DFT results

PBE0 run on tetragonal SrC2 (No. 139), -0.5% (100) biaxial strain finished: calculated smallest direct gap = 4.507 eV
PBEsol run on ordered Sr0.5Ca0.5TiO3 (No. 26) finished: calculated smallest direct gap = 2.387 eV
HSE06 run on ScYN2 (P4/nmm) finished: calculated smallest direct gap = 1.035 eV, hole mass (harmonic mean over directions) = 0.357 m_e
sX-LDA run on Bi4P2S3 (No. 164) finished: calculated smallest direct gap = 0.749 eV